Computed values

Mg₃HfPd₄ (space group P4/mmm); PET-OMat-S (machine-learned potential); Hill-averaged shear modulus GH 20.67 GPa; Young's modulus E in the Hill approximation 57.77 GPa; C11 97.50 GPa; C12 91.12 GPa; C13 90.94 GPa; C33 101.9 GPa
Zn₂ScPd₃ (space group P4/mmm); PET-OMAD-S (machine-learned potential); Hill-averaged shear modulus GH 32.10 GPa; Young's modulus E in the Hill approximation 89.23 GPa; C11 147.1 GPa; C12 139.8 GPa; C13 108.7 GPa; C33 212.1 GPa
Sb3AsO4F4 (space group P1); SevenNet-0+D3(BJ) (machine-learned potential); Hill-averaged shear modulus GH 10.71 GPa; Young's modulus E in the Hill approximation 26.78 GPa; Poisson's ratio (Voigt–Reuss–Hill average) 0.250
Na₂Au₂Ba₂Te₃Se (space group P1); PET-OMat-S (machine-learned potential); Hill-averaged shear modulus GH 8.02 GPa; Young's modulus E in the Hill approximation 21.54 GPa; highest Gamma-point phonon wavenumber of the calculated cell 211.8 cm-1; ΔH_mix relative to NaAuBaSe₂ (P2/c) and NaAuBaTe₂ (P2/c) 3.860 meV/atom; Poisson's ratio (Voigt–Reuss–Hill average) 0.343; longitudinal sound speed in the polycrystalline material 2.465 km s⁻¹
Ta2TiSi3C6 (space group P3m1); MACE-MPA-0 (machine-learned potential); Hill-averaged shear modulus GH 70.52 GPa; Young's modulus E in the Hill approximation 184.9 GPa; C11 284.1 GPa; C12 116.5 GPa; C13 97.55 GPa; C33 280.0 GPa
Hg₃STe₂ (space group Cmc2₁); PET-OMAD-S (machine-learned potential); Hill-averaged shear modulus GH 13.09 GPa; Young's modulus E in the Hill approximation 35.86 GPa; Poisson's ratio (Voigt–Reuss–Hill average) 0.370; longitudinal sound speed in the polycrystalline material 2.836 km s⁻¹; polycrystalline transverse sound velocity 1.288 km s⁻¹; Debye temperature ΘD from the average sound velocity 137.3 K
AgYAl (space group P6₃/mmc); MACE-MPA-0 (machine-learned potential); Hill-averaged shear modulus GH 34.91 GPa; Young's modulus E in the Hill approximation 87.88 GPa; C11 132.1 GPa; C12 49.87 GPa; C13 39.13 GPa; C33 64.77 GPa
Cu₂HgGeSSe₃ (space group Cm); DFT (PBEsol); Hill-averaged shear modulus GH 24.90 GPa; Young's modulus E in the Hill approximation 66.66 GPa; Poisson's ratio (Voigt–Reuss–Hill average) 0.339; longitudinal sound speed in the polycrystalline material 4.010 km s⁻¹; polycrystalline transverse sound velocity 1.980 km s⁻¹; Debye temperature ΘD from the average sound velocity 236.6 K
LuInO₂F₂ (space group Pc); SevenNet-0 (machine-learned potential); Hill-averaged shear modulus GH 46.01 GPa; Young's modulus E in the Hill approximation 122.4 GPa; highest Gamma-point phonon wavenumber of the calculated cell 594.9 cm-1; Poisson's ratio (Voigt–Reuss–Hill average) 0.330; longitudinal sound speed in the polycrystalline material 4.935 km s⁻¹; polycrystalline transverse sound velocity 2.486 km s⁻¹
GaAl2Te3 (space group C2/m); PET-OMAD-S+D3(BJ) (machine-learned potential); Hill-averaged shear modulus GH 18.47 GPa; Young's modulus E in the Hill approximation 46.13 GPa; Poisson's ratio (Voigt–Reuss–Hill average) 0.249
Cd₂HgS₂Te (space group I4̄m2); DFT (LDA); Hill-averaged shear modulus GH 15.64 GPa; Young's modulus E in the Hill approximation 42.96 GPa; C11 86.73 GPa; C12 36.41 GPa; C13 49.92 GPa; C33 65.51 GPa
LiYTe₂ (space group P4/mmm); PET-OMat-S (machine-learned potential); Hill-averaged shear modulus GH 24.27 GPa; Young's modulus E in the Hill approximation 61.35 GPa; C11 69.33 GPa; C12 28.61 GPa; C13 19.74 GPa; C33 121.9 GPa
Zn₃CdAl₂P₂N₈ (space group P1); PET-MAD-S 1.6 (machine-learned potential); Hill-averaged shear modulus GH 95.61 GPa; Young's modulus E in the Hill approximation 244.7 GPa; Poisson's ratio (Voigt–Reuss–Hill average) 0.280; longitudinal sound speed in the polycrystalline material 7.792 km s⁻¹; polycrystalline transverse sound velocity 4.309 km s⁻¹; Debye temperature ΘD from the average sound velocity 646.4 K
Y₃AgAuIn (space group I4/mmm); SevenNet-0 (machine-learned potential); Hill-averaged shear modulus GH 11.70 GPa; Young's modulus E in the Hill approximation 33.16 GPa; highest Gamma-point phonon wavenumber of the calculated cell 144.4 cm-1; ΔH_mix relative to Y₃Ag₂In (P4/mmm) and Y₃Au₂In (P4/mmm) 1.846 meV/atom; Poisson's ratio (Voigt–Reuss–Hill average) 0.417; longitudinal sound speed in the polycrystalline material 3.285 km s⁻¹
CdZn₃SeTeS₂ (space group Amm2); Stillinger-Weber (force field); Hill-averaged shear modulus GH 34.80 GPa; Young's modulus E in the Hill approximation 90.58 GPa; highest Gamma-point phonon wavenumber of the calculated cell 426.1 cm-1; ΔH_mix relative to CdZn₃SeTe₃ (Amm2) and CdZn₃SeS₃ (Amm2) 5.215 meV/atom; Poisson's ratio (Voigt–Reuss–Hill average) 0.301; longitudinal sound speed in the polycrystalline material 4.944 km s⁻¹
Ba₃SrPb₂S₈ (space group C2); PET-OMat-S (machine-learned potential); Hill-averaged shear modulus GH 12.87 GPa; Young's modulus E in the Hill approximation 33.32 GPa; Poisson's ratio (Voigt–Reuss–Hill average) 0.295; longitudinal sound speed in the polycrystalline material 3.149 km s⁻¹; polycrystalline transverse sound velocity 1.699 km s⁻¹; Debye temperature ΘD from the average sound velocity 179.4 K
CaCdHgF₆ (space group Imm2); DFT (PBEsol); Hill-averaged shear modulus GH 28.84 GPa; Young's modulus E in the Hill approximation 78.78 GPa; Poisson's ratio (Voigt–Reuss–Hill average) 0.366; longitudinal sound speed in the polycrystalline material 4.624 km s⁻¹; polycrystalline transverse sound velocity 2.126 km s⁻¹
KBa₂SbO₅ (space group Immm); SevenNet-l3i5 (machine-learned potential); Hill-averaged shear modulus GH 30.18 GPa; Young's modulus E in the Hill approximation 79.09 GPa; Poisson's ratio (Voigt–Reuss–Hill average) 0.310; longitudinal sound speed in the polycrystalline material 4.599 km s⁻¹; polycrystalline transverse sound velocity 2.412 km s⁻¹; Debye temperature ΘD from the average sound velocity 304.6 K
AgAlGeSe₂S₂ (space group C2); DFT (PBEsol); Hill-averaged shear modulus GH 20.62 GPa; Young's modulus E in the Hill approximation 52.54 GPa; highest Gamma-point phonon wavenumber of the calculated cell 428.6 cm-1; ΔH_mix relative to AgAlGeSe₄ (I4̄) and AgAlGeS₄ (I4̄) 3.029 meV/atom; Poisson's ratio (Voigt–Reuss–Hill average) 0.274; longitudinal sound speed in the polycrystalline material 3.850 km s⁻¹
HfZr2In9 (space group Fmmm); PET-OMat-S (machine-learned potential); Hill-averaged shear modulus GH 37.79 GPa; Young's modulus E in the Hill approximation 94.29 GPa; highest Gamma-point phonon wavenumber of the calculated cell 175.4 cm-1; ΔH_mix relative to ZrIn₃ (I4/mmm) and HfIn₃ (I4/mmm) 1.657 meV/atom; Poisson's ratio (Voigt–Reuss–Hill average) 0.248; longitudinal sound speed in the polycrystalline material 3.651 km s⁻¹
Al3PAs2 (space group Imm2); GFN1-xTB (tight binding); Hill-averaged shear modulus GH 31.73 GPa; Young's modulus E in the Hill approximation 82.44 GPa; Poisson's ratio (Voigt–Reuss–Hill average) 0.299; estimated Vickers hardness (empirical correlation) 4.791 GPa; longitudinal sound speed in the polycrystalline material 5.732 km s⁻¹; polycrystalline transverse sound velocity 3.069 km s⁻¹
TaNb2Si2 (space group P4/mbm); PET-MAD-S 1.6 (machine-learned potential); Hill-averaged shear modulus GH 104.8 GPa; Young's modulus E in the Hill approximation 261.6 GPa; C11 330.9 GPa; C12 112.8 GPa; C13 96.48 GPa; C33 287.7 GPa
Zn₂Cd₃S₃Te₂ (space group R3m); PET-OMat-S (machine-learned potential); Hill-averaged shear modulus GH 17.97 GPa; Young's modulus E in the Hill approximation 47.76 GPa; C11 72.64 GPa; C12 32.84 GPa; C13 29.89 GPa; C33 88.74 GPa
IrPdSi (space group F-43m); PET-OMat-S (machine-learned potential); Hill-averaged shear modulus GH 76.37 GPa; Young's modulus E in the Hill approximation 203.8 GPa; C11 389.6 GPa; C12 112.0 GPa; C44 50.01 GPa; Poisson's ratio (Voigt–Reuss–Hill average) 0.334
CoCrF₆ (space group R3̄); PET-OMat-S (machine-learned potential) (remark: not the ground state); Hill-averaged shear modulus GH 33.65 GPa; Young's modulus E in the Hill approximation 77.22 GPa; C11 73.71 GPa; C12 -10.07 GPa; C13 35.08 GPa; C33 104.7 GPa
La₄O₄TeS (space group Cmmm); SevenNet-0 (machine-learned potential); Hill-averaged shear modulus GH 19.44 GPa; Young's modulus E in the Hill approximation 53.35 GPa; Poisson's ratio (Voigt–Reuss–Hill average) 0.372; longitudinal sound speed in the polycrystalline material 3.967 km s⁻¹; polycrystalline transverse sound velocity 1.790 km s⁻¹; Debye temperature ΘD from the average sound velocity 216.7 K
PdInSn (space group P63mc); PET-OMat-S (machine-learned potential); Hill-averaged shear modulus GH 12.16 GPa; Young's modulus E in the Hill approximation 34.26 GPa; C11 75.96 GPa; C12 64.45 GPa; C13 49.60 GPa; C33 82.66 GPa
TaAu₅ (space group Cmmm); MACE-MPA-0 (machine-learned potential) (remark: doubtful: it relaxed to a cell whose proportions differ from the given one's by over 8%); Hill-averaged shear modulus GH 27.81 GPa; Young's modulus E in the Hill approximation 78.60 GPa; Poisson's ratio (Voigt–Reuss–Hill average) 0.413; longitudinal sound speed in the polycrystalline material 3.232 km s⁻¹; polycrystalline transverse sound velocity 1.244 km s⁻¹; Debye temperature ΘD from the average sound velocity 160.4 K
MgSc₂Sn (space group P4/mmm); PET-OMAD-S (machine-learned potential); Hill-averaged shear modulus GH 42.33 GPa; Young's modulus E in the Hill approximation 103.2 GPa; C11 110.9 GPa; C12 26.33 GPa; C13 45.11 GPa; C33 96.81 GPa
La4S2TeSeH4 (space group C2/m); PET-OMAD-S (machine-learned potential); Hill-averaged shear modulus GH 35.10 GPa; Young's modulus E in the Hill approximation 89.69 GPa; highest Gamma-point phonon wavenumber of the calculated cell 964.2 cm-1; ΔH_mix relative to La₂SSeH₂ (P3̄m1) and La₂STeH₂ (P3̄m1) 5.459 meV/atom; Poisson's ratio (Voigt–Reuss–Hill average) 0.278; longitudinal sound speed in the polycrystalline material 4.338 km s⁻¹
HfLu2Au (space group P4/mmm); PET-OMat-S (machine-learned potential); Hill-averaged shear modulus GH 37.10 GPa; Young's modulus E in the Hill approximation 96.04 GPa; C11 123.8 GPa; C12 49.35 GPa; C13 61.00 GPa; C33 109.8 GPa
InGa₆As₅Sb₂ (space group Imm2); PET-OMat-S (machine-learned potential); Hill-averaged shear modulus GH 30.85 GPa; Young's modulus E in the Hill approximation 77.32 GPa; Poisson's ratio (Voigt–Reuss–Hill average) 0.253; estimated Vickers hardness (empirical correlation) 4.659 GPa; longitudinal sound speed in the polycrystalline material 4.242 km s⁻¹; polycrystalline transverse sound velocity 2.439 km s⁻¹